Computed values

the reaction 5 Al(C2H5)3(g) + TiCl4(g) → TiAl(s) + 4 Al(C2H5)2Cl(g) + 7/2 C2H4(g) + 7/2 C2H6(g); ωB97M-V with measured sublimation enthalpies and rev-vdW-DF2's formation energy of the solid (remark: this method missed its lab check); Δ_rH(298 K) -1.45 eV
elementary step N2H4* + Cl* ⟶ NH2NH* + HCl* on Cl-precovered Rh(111) at 4.0 Cl per nm², slab cell with a surface area of 1.01 nm²; rev-vdW-DF2 (remark: this method missed its lab check on clean surfaces' barriers; an adsorbed state may be short-lived); E_a,rev (from separately adsorbed products) 0.26 eV
isolated Pt adatom on single-layer WSe2; r2SCAN+rVV10; minimum adatom–Se distance in the ground-state adsorption geometry 2.39 Å; h_ad at the global-minimum site (zero at the clean surface's outermost atom) 1.21 Å; QTAIM (Bader) charge at the minimum-energy site -0.17 e; adatom spin moment magnitude (Hirshfeld) at the preferred adsorption site 0.00 Bohr magnetons
CH3N adsorbed on Si-terminated MnP-type RhSi(011) (axes b < a < c); optB88-vdW//rev-vdW-DF2 (remark: the same calculation in rev-vdW-DF2 missed its lab check); formation energy relative to CH4(g), NH3(g) and H2(g) 1.29 eV